Calculated properties

Crystal	Space group	Case	Method	Remark	Result
NaBe4SbO7	P63mc	-	r2SCAN meta-GGA	signs depend on the cell's orientation	electrons' part of the Pockels coefficient (r33) -0.17 pm/V; electrons' part of the Pockels coefficient (r13) 0.09 pm/V; electrons' part of the Pockels coefficient (r51) 0.09 pm/V
Ba3Hf2MoO9	C2/m	-	r²SCAN+U	-	mean phonon frequency (Ba) 104 cm-1; mean phonon frequency (Hf) 167 cm-1; mean phonon frequency (Mo) 250 cm-1; mean phonon frequency (O) 384 cm-1
rhombohedral Li₁₆Nb₂ON₈	R3̄	-	r2SCAN meta-GGA	-	isochoric specific heat at 298 K 1.12 J/(g K)
tetragonal MgMnInO₄	P4₁22	600 K	r²SCAN+U	-	lattice thermal conductivity 5.6 W/(m K); isotopically pure lattice thermal conductivity 5.6 W/(m K); lattice thermal conductivity in 100 nm grains 3.5 W/(m K); lattice thermal diffusivity 1.7 mm²/s; isochoric heat capacity 3.26 MJ/(m³ K); heat capacity weighted anharmonic linewidth percent of frequency 3.6
tetragonal Rh₂CoSn	I4/mmm	-	r2SCAN meta-GGA	-	mean phonon frequency (Rh) 149 cm-1; mean phonon frequency (Co) 173 cm-1; mean phonon frequency (Sn) 158 cm-1
tetragonal CeFe₂Si₂	I4/mmm	-	r2SCAN meta-GGA	-	mean phonon frequency (Ce) 127 cm-1; mean phonon frequency (Fe) 187 cm-1; mean phonon frequency (Si) 301 cm-1
pyrochlore Lu₂Mn₂O₇	-	-	r²SCAN+U	-	mean phonon frequency (Lu) 120 cm-1; mean phonon frequency (Mn) 339 cm-1; mean phonon frequency (O) 464 cm-1
hexagonal MoI₃	P6₃/mcm	-	r²SCAN+U+rVV10	-	rms displacement along one axis at 0 K (Mo) 0.041 Å; rms displacement along one axis at 0 K (I) 0.046 Å